Calculations on the (111) surface of Cs₂PoI₆ in Fm3̄m, cubic (13.5 Å thick film) with HSE06 yield a theoretical bandgap energy of 2.63 eV.
Calculations on the (101̄0) surface of Sc₆WSb₂ in P6̄2m, hexagonal (19.6 Å thick film) with r2SCAN+SOC (remark: doubtful: it includes the strain energy of another functional's geometry) yield a surface energy per unit area of 1.04 J m⁻².
With PBEsol, we obtain for the (100) surface of BaBiS₂F in P4/nmm, tetragonal (10.5 Å thick film) an electron affinity χ of 4.39 eV.
With r2SCAN, we obtain for a substitutional N impurity at the O site (site 1 of 3) in Rb₂MoO₄ (rubidium molybdate) in C2/m, monoclinic (1 of 16 replaced) a net spin magnetisation per cell of 0.999 μB and a largest local magnetic moment (spin contribution) of 0.548 μB.
Calculations on a substitutional P impurity at the S site (site 3 of 5) in Zr₂Sn₃S₅Se₅ in P3m1, trigonal (1 of 15 replaced) with LDA yield a theoretical widest band gap in the vicinity of the Fermi level of 0.272 eV and a theoretical energy gap between occupied and unoccupied states of 0.000 eV.
With LDA, we obtain for a neutral missing Al atom (site 1 of 3) in Ti₄AgAl₅ in P4/mmm, tetragonal (supercell size: 40 atoms) an average DOS within approximately ±0.4 eV of the Fermi level of 0.749 states/eV per atom.
With r2SCAN+D3(BJ), we obtain for a substitutional Ta impurity at the Hf site (13-fold site) in Hf₃Te₂ in I4/mmm, tetragonal (1 of 15 replaced) a substitution energy E_sub of 0.95 eV.
With HSE06, we obtain for NaLa2TlSe4 in P2/m a theoretical bandgap energy of 2.08 eV.
With MACE-MPA-0 (machine-learned potential), we obtain for CaPd₁₂Sn₃ in P4/mmm, tetragonal a stiffness matrix element C44 of 63.26 GPa and a Poisson's ratio (Hill) of 0.331.
With PBEsol, we obtain for the (100) surface of V₂AgO₆ in P1̄, triclinic (3.5 Å thick film) a mean NN distance of 1.735 Å, a slab thickness between the outermost nuclei of 2.315 Å and a shortest nearest-neighbor distance of 1.663 Å.
With PBEsol+SOC, we obtain for the (100) surface of Fr₂MoOCl₅ in I4mm, tetragonal (7.3 Å thick film) (remark: doubtful: it includes the strain energy of another functional's geometry) a surface energy per unit area of 0.08 J m⁻².
Calculations on the (100) surface of Mg₃PdCu in Cmcm, orthorhombic (8.9 Å thick film) with r2SCAN yield a mean NN distance of 2.645 Å, a slab thickness between the outermost nuclei of 6.980 Å and a shortest nearest-neighbor distance of 2.581 Å.
Calculations on T′-lanthanum cuprate with r2SCAN+SOC yield an average DOS within approximately ±0.4 eV of the Fermi level of 0.145 states/eV per atom.
With PET-OMAD-S (machine-learned potential), we obtain for the (101̄1) surface of ScHf₂Zr₄ in R3̄m, rhombohedral (8.2 Å thick film) a surface energy per unit area of 1.62 J m⁻².
With LDA, we obtain for Ba2Zn4Ga3Ge in C222 an average DOS within approximately ±0.4 eV of the Fermi level of 0.450 states/eV per atom.
Calculations on Zn₇S₃TeSe₃ in Cm, monoclinic with MACE-MPA-0 (machine-learned potential) yield an E_form of -0.70 eV atom⁻¹.
With PBEsol+D3(BJ), we obtain for Ba2CdP2 in Ibam (remark: doubtful: it includes the strain energy of another functional's geometry) an E_form of -0.92 eV atom⁻¹.
Calculations on a substitutional In impurity at the Cd site (site 1 of 3) in Mg₃Cd₃Se₂Te₄ in P3m1, trigonal (1 of 9 replaced) with HSE06 yield a theoretical widest band gap in the vicinity of the Fermi level of 1.138 eV and a theoretical energy gap between occupied and unoccupied states of 0.000 eV.
Calculations on the (100) surface of InAl₂P₂Sb in I4̄m2, tetragonal (6.2 Å thick film) with GW (G0W0 from r2SCAN) yield a theoretical direct band gap of 1.701 eV.
With LDA, we obtain for a substitutional Pd impurity at the Li site in LiSb₃O₈ in P2₁/c, monoclinic (1 of 4 replaced) (remark: doubtful: the moment doesn't fit the electron count, so bands are partly filled on this k-mesh) a net spin magnetisation per cell of 1.766 μB and a largest local magnetic moment (spin contribution) of 1.122 μB.
Calculations on Hf₄TiSSe₉ in Cm, monoclinic with rVV10 yield a minimum optical phonon frequency ω_min at the Γ point (imaginary modes negative) of -130.0 cm-1.
With HSE06, we obtain for reidite (zirconium orthosilicate) a theoretical widest band gap in the vicinity of the Fermi level of 5.977 eV and a theoretical energy gap between occupied and unoccupied states of 5.977 eV. Experiment gives ZrSiO4 (phase not stated) a band gap of 6.5 eV.
Calculations on Fe₂Rh₈PtAuGa₄ in I4/mmm, tetragonal with PBEsol yield a bulk elastic modulus of 225 GPa.
With r2SCAN+rVV10, we obtain for a substitutional Bi impurity at the Mn site in CsMnCl₃ (cesium manganese trichloride) in Pm3̄m, cubic (1 of 8 replaced) a net spin magnetisation per cell of 4 μB and a largest local magnetic moment (spin contribution) of 4.533 μB.